DFT results

Formula; Space group; System; Method; Remark; Defect formation enthalpy ΔHf [eV]
FeMnSi; P3m1; neutral silicon-on-iron antisite defect (next to 2 Mn and 6 Si), 36-atom cell, μi = μi(pure element); PET-OMat-S (machine-learned potential); not the ground state; 1.84
VNi2PO7; Cm; neutral oxygen monovacancy (site 3 of 5), 33-atom cell, μi = μi(pure element); hybrid DFT (HSE06); -; 4.64
ordered CdS0.2Se0.2Te0.6; Cm; neutral sulfur-on-tellurium antisite defect (site 1 of 3), 30-atom cell, μi = μi(pure element); MACE-MPA-0+D3(BJ) (machine-learned potential); -; -0.67
FeHfBa2O6; Fm-3m; neutral hafnium-on-barium antisite defect, 30-atom cell, μi = μi(pure element); DFT (r2SCAN); doubtful; -2.22
Zr5HfC5; P-1; neutral zirconium monovacancy (site 1 of 3), 33-atom cell, μi = μi(pure element); r2SCAN+SOC; doubtful: it includes the strain energy of another functional's geometry; 5.41
GaIr4Y4; C2/m; neutral yttrium monovacancy (7-fold site), 27-atom cell, μi = μi(pure element); hybrid DFT (HSE06); doubtful: it includes the strain energy of another functional's geometry; 3.98
HgTeSe2; C2/m; neutral tellurium-on-mercury antisite defect, 36-atom cell, μi = μi(pure element); HSE06+D3(BJ); doubtful: it includes the strain energy of another functional's geometry; 1.12
TaTi3Ge2Si6; C222; neutral tantalum-on-titanium antisite defect (next to 4 Ge and 6 Si), 48-atom cell, μi = μi(pure element); DFT (r2SCAN); -; 0.38